Simulation summary

Task: estimate the HSE06 hybrid DFT result for Na2Ba4(O2)5 (C2/m).
Answer: calculated Eg 4.03 eV

Task: estimate the r2SCAN meta-GGA result for TaPt9Sn2 (P63/mmc).
Answer: formation energy from the elements -0.48 eV per atom

Q: What does r2SCAN meta-GGA give for TcSn15Ge8Si7Te (P1)?
A: The formation energy from the elements is 0.18 eV per atom.

Task: estimate the r2SCAN+rVV10 result for the (001) surface of Ga7P7H3Cl3 (C2/m).
Answer: ionization energy (IE) calculated with a semilocal XC functional 7.37 eV and electron affinity χ from a semilocal functional 5.38 eV

Task: estimate the r2SCAN meta-GGA result for YZrRe3Os (P-6m2).
Answer: formation energy from the elements -0.34 eV per atom

Task: estimate the r2SCAN meta-GGA result for the (10-12) surface of LiScTe2 (P3m1).
Answer: surface energy σ 0.33 J/m²

Task: estimate the HSE06+D3 result for Cs2NaLi4SbTe2 (P4/nmm).
Answer: volume 26.6 Å³ per atom

Task: estimate the derived from HSE06, and from the study of a defect (r2SCAN, against HSE06's band edges, with one trapped carrier's self-interaction removed), and from the study of a defect (r2SCAN, against HSE06's band edges) result for interstitial H (H_i) in LiZr2Sn3TaO13 (P21).
Answer: formation energy of H⁺ with the Fermi level at the H donor level 1.76 eV

Task: estimate the r2SCAN meta-GGA result for LiMgZrTaN4 (C2).
Answer: formation energy from the elements -1.44 eV per atom

Q: What does G0W0@r2SCAN give for CsSnP3 (R-3m)?
A: The calculated G0W0 band gap is 2.20 eV.

Task: estimate the r2SCAN meta-GGA result for Li5Hf13N16 (Pm).
Answer: magnetization M 0.00 μB per atom

Q: What does r2SCAN+rVV10 give for Mg17Cd5Be2Te23 (Amm2)?
A: The calculated minimum direct energy gap is 2.15 eV.

Q: What does HSE06 hybrid DFT give for LiCu2PS4 (Pmn21)?
A: The calculated minimum direct energy gap is 2.95 eV, the volumetric mass density is 3.33 g/cm3 and the energy relative to the most stable decomposition products is -5 meV atom⁻¹.

Q: What does DFT (PBEsol) give for WO3 (P6/m)?
A: The magnetization M is 0.00 μB per atom.

Q: What does HSE06 hybrid DFT give for Sc2Hf3Co3Cu2Sn2Sb3 (R3m)?
A: The calculated Eg is 0.69 eV.

Task: estimate the r2SCAN meta-GGA result for the SrRu2P2 (001) surface (I4/mmm).
Answer: work function φ 1.63 eV